Simulation summary

Within r2SCAN0, MgHfF6 (Fm-3m) is found to have a net magnetic moment μ of 0.00 μB/atom.

Within r2SCAN+U, alpha′-NaV2O5 is found to have a theoretical density of 3.50 g/cc and an E_compound − E_competing phases of -4 meV per atom. Experimentally, NaV2O5 (α', Pmn21) has a density of 3.47 g/cm³ (X-ray density from lattice constants).

the zirconium copper silicide Zr3Cu4Si4 (Immm) was studied in r2SCAN, where its formation energy equals -0.62 eV/atom.

Within r2SCAN+rVV10, Zr2Te3I (P-3m1) is found to have a formation energy of -1.04 eV/atom.

Within r2SCAN, lithium aluminum disulfide (Pna2_1) is found to have a theoretical density of 2.05 g/cc, an E_compound − E_competing phases of -93 meV per atom and a cohesive energy of 4.24 eV/atom.

Within r2SCAN+rVV10, the cesium sodium iridium iodide Cs2NaIrI6 (Fm-3m) is found to have a theoretical density of 5.33 g/cc, an E_compound − E_competing phases of 58 meV per atom and a cohesive energy of 2.94 eV/atom.

Within HSE06, Bi2Ge2PoTe4 (P3m1) is found to have a theoretical VBM–CBM gap of 0.57 eV.

Within r2SCAN+U, the nickel cobalt oxide Ni3Co3O8 (R-3m) is found to have a net magnetic moment μ of 0.21 μB/atom.